Computed values

SrAuBiSe3(110) [P21/m, monoclinic], film thickness 10.8 Å | r2SCAN meta-GGA | VBM depth below vacuum: 4.91 eV
PbO2(001) [Pnma, orthorhombic], film thickness 5.6 Å | AM05 | VBM depth below vacuum: 7.01 eV
LaCu2InGe(100) [P4/nmm, tetragonal], film thickness 8.5 Å | GAM | DOS within ~0.2 eV of E_F: 0.741 states/eV per atom
Cu2HgSiSe4 [Pmn21, orthorhombic] | HSE06 hybrid DFT | theoretical max. energy gap near E_F: 1.083 eV | theoretical occupied-unoccupied gap: 1.083 eV